DFT results

Ga–Zr–O glass (32.1 at.% Ga, 6.6 at.% Zr and 61.3 at.% O) by r2SCAN+rVV10 (remark: a learned potential made the glass) -> mean Born charge (Ga) 3.01 e, mean Born charge (O) -2.10 e, mean Born charge (Zr) 4.88 e
Ti–Pb–O glass (23.1 at.% Ti, 15.4 at.% Pb and 61.5 at.% O) by r2SCAN+rVV10 (remark: a learned potential made the glass) -> mean Born charge (O) -2.59 e, mean Born charge (Pb) 3.27 e, mean Born charge (Ti) 4.74 e
GeSbSeS glass (atomic ratio Ge:Sb:Se:S = 11:31:25:33) by r2SCAN+rVV10 (remark: a learned potential made the glass) -> mean Born charge (Ge) 2.53 e, mean Born charge (S) -2.09 e, mean Born charge (Sb) 2.70 e, mean Born charge (Se) -1.74 e
Sn–Mg–Zr–Zn–O glass (16 at.% Sn, 11.5 at.% Mg, 7.6 at.% Zr, 3.1 at.% Zn and 61.8 at.% O) by r2SCAN+rVV10 (remark: a learned potential made the glass) -> mean Born charge (Mg) 2.14 e, mean Born charge (O) -2.13 e, mean Born charge (Sn) 3.97 e, mean Born charge (Zn) 2.20 e, mean Born charge (Zr) 4.85 e
Hf–Sr–Ta–O glass (21.1 at.% Hf, 11.3 at.% Sr, 4 at.% Ta and 63.6 at.% O) by r2SCAN+rVV10 (remark: a learned potential made the glass) -> mean Born charge (Hf) 4.74 e, mean Born charge (O) -2.37 e, mean Born charge (Sr) 2.60 e, mean Born charge (Ta) 5.40 e
Ta–Al–Ge–O glass (18.9 at.% Ta, 7.5 at.% Al, 5 at.% Ge and 68.6 at.% O) by r2SCAN+rVV10 (remark: a learned potential made the glass) -> mean Born charge (Al) 3.22 e, mean Born charge (Ge) 3.78 e, mean Born charge (O) -2.23 e, mean Born charge (Ta) 5.79 e
amorphous B32Ge23Zr23Si22 oxide by r2SCAN+rVV10 (remark: a learned potential made the glass) -> mean Born charge (B) 2.36 e, mean Born charge (Ge) 3.40 e, mean Born charge (O) -1.82 e, mean Born charge (Si) 3.47 e, mean Born charge (Zr) 4.55 e
Bi–La–Hf–O glass (20.8 at.% Bi, 10 at.% La, 7.7 at.% Hf and 61.5 at.% O) by r2SCAN+rVV10 (remark: a learned potential made the glass) -> mean Born charge (Bi) 3.72 e, mean Born charge (Hf) 4.96 e, mean Born charge (La) 4.21 e, mean Born charge (O) -2.56 e